| Formula | Space group | Case | Method | Remark | Result |
|---|---|---|---|---|---|
| MnNi2 | C2/m | - | BEEF-vdW | not the ground state | electronic DOS in a window of about ±0.2 eV centered on the Fermi energy 0.846 states/eV per atom; spin polarization around the Fermi energy -15.58 %; largest local spin magnetic moment μ_spin 3.397 μ_B |
| HfScB4 | P6/mmm | 1 + 1 superlattice | r²SCAN | doubtful: two programs disagree under PBEsol | phonon-limited resistivity along the c axis at 300 K 8.031 uOhm cm |
| NbPtMo2Se8 | Pmm2 | - | rVV10 | - | lowest zone-centre optic mode frequency (negative when imaginary) 20.91 cm⁻¹ |
| BaCaTe2 | R3m | - | B3LYP | - | theoretical lowest direct band-gap energy E_dir 3.236 eV |
| TiMo2 | Fd-3m | - | PBEsol | - | electronic DOS in a window of about ±0.2 eV centered on the Fermi energy 0.573 states/eV per atom; modulus of rigidity (Hill average) 69.50 GPa; Young's modulus E in the Hill approximation 187.8 GPa; c11 285.1 GPa; c12 172.4 GPa; c44 79.93 GPa |
| LuAlWO6 | P312 | - | PBEsol | - | lowest zone-centre optic mode frequency (negative when imaginary) 121.5 cm⁻¹; ε_∞ (isotropic average) 4.710; mean phonon thermal conductivity κ_ph at a temperature of 300 K 6.561 W/mK; c-axis κ_lat at 300 K 6.307 W/mK; average lattice thermal conductivity of the isotopically pure crystal at 300 K 6.574 W/mK; polarization-averaged long-wavelength refractive index 2.170 |
| MgSc2Hf | P4/mmm | - | PBEsol | - | bulk resistivity at room temperature 56.2 uOhm cm |
| IrPdO4 | Cmmm | - | vdW-DF | - | electronic DOS in a window of about ±0.4 eV centered on the Fermi energy 0.627 states/eV per atom; spin polarization around the Fermi energy 11.83 %; largest local spin magnetic moment μ_spin 0.340 μ_B |
| SrAgZn | P4/nmm | - | PBEsol | - | enthalpy of formation -0.21 eV atom⁻¹ |
| FeAsF6 | R-3 | - | r2SCAN+rVV10 | not the ground state | enthalpy of formation -2.30 eV atom⁻¹ |
| BaCaBi2O4I2 | Amm2 | - | LDA | doubtful: it includes the strain energy of another functional's geometry | enthalpy of formation -2.13 eV atom⁻¹ |
| WRh3 | Pm-3m | - | vdW-DF3-opt2 | - | lowest zone-centre optic mode frequency (negative when imaginary) 96.94 cm⁻¹ |